Simulation summary

* oxygen vacancy with 2 incorporated hydrogen atoms near the interface of amorphous SiO₂ on amorphous InGaZnO₄, distance from interface 2 into the amorphous SiO₂: 5.6 Å: TASK (remark: one site in one model; shallow levels aren't counted; the passivant doesn't stay bonded at the defect; includes a wider rearrangement of the stack; its depth differs with its charge) stable charge with the Fermi level at the VBM of amorphous InGaZnO4 4 e, stable charge with the Fermi level at the CBM of amorphous InGaZnO4 0.00 e
* near-interface N_O in an a-Al₂O₃/a-InGaZnO₄ stack, layer: amorphous Al₂O₃, distance from interface 2: 1.4 Å, bonded atoms: 3 Al: DFT (r2SCAN) (remark: one site in one model; shallow levels aren't counted; a charge that is stable in HSE06 wasn't tried in r2SCAN) stable charge with the Fermi level at the VBM of amorphous InGaZnO4 0.00 e, stable charge with the Fermi level at the CBM of amorphous InGaZnO4 -1 e